- Y$_{3}$Sc (No. 25): r2SCAN magnetisation 0.25 T, spin polarisation at Fermi level -5 %
- CH$_{2}$O$_{2}$·HF (No. 62): r2SCAN+rVV10 energy above hull 111 meV/atom, cohesive energy 4.20 eV/atom, density 1.77 g/cm³
- Fe$_{4}$OF$_{6}$ (No. 137): HSE06 sizes of the largest moments within atomic spheres (Fe) 3.46 μB
- PdPt$_{2}$Zn (No. 65): r2SCAN states at Fermi level with spin-orbit coupling 0.77 per eV per atom